Computed values

We ran DFT (r2SCAN) on CaLaGe3 [#63] and found that its PDOS(E_F) of calcium 3d orbitals per eV per atom of Ca is 0.32, its PDOS(E_F) of lanthanum 5d orbitals per eV per atom of La is 0.47, its PDOS(E_F) of lanthanum 4f orbitals per eV per atom of La is 0.13, its PDOS(E_F) of germanium 4s orbitals per eV per atom of Ge is 0.035 and its PDOS(E_F) of germanium 4p orbitals per eV per atom of Ge is 0.24.

We ran DFT (r2SCAN) on Y5Ir4Au [#123] and found that its modulus of the Ir atomic spin moment with SO coupling is 0.21 μ_B.

When Pd6AuAs [#12] is calculated with DFT (r2SCAN), the Fermi-level density of states g(E_F) in the presence of SOC is 0.53 per eV per atom.

We ran DFT (r2SCAN) on KNpB12 [#225] and found that its PDOS(E_F) of neptunium 6d orbitals per eV per atom of Np is 0.034, its PDOS(E_F) of neptunium 5f orbitals per eV per atom of Np is 0.11 and its PDOS(E_F) of boron 2p orbitals per eV per atom of B is 0.025.

We ran DFT (r2SCAN) on Ca2AgZn2 [#15] (remark: metallic, and in good metals electrons carry most of the heat) and found that its B/G is 3.00, its P-wave velocity V_P is 3.72 km/s, its shear wave velocity is 1.79 km/s, its Debye velocity is 2.01 km/s, its Debye temperature T_D is 210 K and its κ_L,min is 0.50 W/(m K).

When EuAu2Cl8 [I422] is calculated with r²SCAN+rVV10, the ω_p is 0.85 eV, the r.m.s. Fermi speed is 1.04 ×10⁵ m/s, the bulk resistivity × electron mean free path is 117 ×10⁻¹⁶ Ω m², the minimum plasma frequency is 0.65 eV, the highest plasma frequency ω_p in any direction is 1.14 eV and the figure of merit ρλ along the optimal transport axis is 83.3 ×10⁻¹⁶ Ω m².

We ran DFT (r2SCAN) on La4CTe [C2/c] and found that its average Bader volume per La atom is 31.1 Å^3, its average Bader volume per C atom is 18.7 Å^3 and its average Bader volume per Te atom is 44.2 Å^3.

When Fe3C-type Pd3Si is calculated with DFT (r2SCAN), the shear modulus G is 48.1 GPa, the Young's modulus of elasticity is 132 GPa, the negative ratio of transverse to axial strain is 0.37, the crystallographic density D_x is 9.94 g/cm3, the incompressibility K is 174 GPa and the elastic anisotropy index Aᵁ is 0.90. In experiments on it, the density is 10.12 g/cm³ (cementite (D011), calculated from X-ray cell).

We ran DFT (r2SCAN) on WRuZn [#129] and found that its elastic constant C11 is 366 GPa, its elastic constant C12 is 195 GPa, its elastic constant C13 is 163 GPa, its elastic constant C33 is 291 GPa, its elastic constant C44 is 127 GPa and its elastic constant C66 is 143 GPa.

When CaSn3(P2O7)2 [#14] is calculated with hybrid DFT (HSE06), the theoretical smallest valence-to-conduction band separation at the same k-point is 3.09 eV, the theoretical fundamental gap including spin–orbit effects is 3.06 eV and the theoretical min. direct gap (incl. SOC) is 3.06 eV.

When MgPd2Sn [#225] is calculated with DFT (r2SCAN), the theoretical electronic band gap is 0.00 eV.

When C26H40FeN2O2 [#2] is calculated with r²SCAN+rVV10 shifted to the HSE06 gap, the refractive index in the long-wavelength limit is 1.67, the high-frequency dielectric constant ε_∞ is 2.78, the real part of the complex refractive index at 589 nm is 1.69, the optical birefringence (λ → ∞) is 0.096, the optical birefringence at 589 nm is 0.108 and the V_d is 51.

When Ra2CaReO6 [#225] is calculated with DFT (r2SCAN), the average volume per atom is 15.2 Å3/atom.

When Tl2(OH)Br [#11] is calculated with r²SCAN+rVV10, the average partial charge on thallium by Bader partitioning is 0.67 e, the average partial charge on oxygen by Bader partitioning is -1.23 e, the average partial charge on hydrogen by Bader partitioning is 0.54 e and the average partial charge on bromine by Bader partitioning is -0.66 e.

When LaAgSn [P63mc] is calculated with DFT (r2SCAN), the volume-normalized absorption cross section of a small nanosphere in water (400–700 nm) is 16 μm²/μm³ and the volume-normalized absorption cross section of a small nanosphere in water (700–1350 nm) is 2.7 μm²/μm³.

When Au3Ga2Sn [#51] is calculated with DFT (r2SCAN), the Sn 5s electron count per atom (filled states) is 1.7, the occupied Sn 5s band center relative to the Fermi level is -6.78 eV, the Sn 5p electron count per atom (filled states) is 2.4 and the occupied Sn 5p band center relative to the Fermi level is -3.27 eV.